DFT results

compound & symmetry & theory & result \\
\hline
scandium tungsten boride (ScWB4) & Pbam & Meep, on r²SCAN with the gap of HSE06 & wire grid's extinction ratio at 248 nm 34.1 dB; wire grid's transmittance at 248 nm 44 % \\
Al16SiAs15 & I-43m & r2SCAN meta-GGA & shear modulus 35 GPa; Young's modulus 92 GPa \\